Calculated properties

According to r2SCAN+SOC, the (11-20) surface of Zr2PtPdGa2 (space group P-6m2) (8.9 Å film) (remark: doubtful: it includes the strain energy of another functional's geometry) has a surface energy γ of 1.9 J/m^2.

At the r2SCAN-L level, Ti4Rh2Pt2Cu3AgAl4 (space group I-42m) (remark: doubtful: it includes the strain energy of another functional's geometry) shows an E_f of -0.6 eV/atom.

At the PET-OMAD-S (machine-learned potential) level, NbMoAs3 (space group Cm) shows a volume of 18 Å^3/atom.

At the hybrid DFT (HSE06) level, a slab cut parallel to the (110) plane of Ta₂WCu (~9 Å thick, outermost Cu replaced by Pt) shows a density of states within about 0.2 eV of the Fermi energy of 0.626 states/eV per atom.

According to r2SCAN+D3(BJ), a freestanding sheet of monoclinic TaSn₂S₄Se₂ (space group C2/m) (2 ML) has a cleavage energy of 0.3 J/m^2.

At the GFN1-xTB (tight binding) level, Se-site Cl (4-fold site) in cubic W₄AlSe₈ (space group F4̄3m) (substituted fraction x = 1/16) shows a density of states within about 0.4 eV of the Fermi energy of 0.559 states/eV per atom.

At the PBEsol+DMFT level, the (110) surface plane of tetragonal Co₃Cu (space group P4/mmm) (d_slab = 3.5 Å) shows a calculated Eg of 0.0 eV.

According to EV93, monoclinic Rh₂AsSb (space group P2₁/c) has a calculated Eg of 0.0 eV.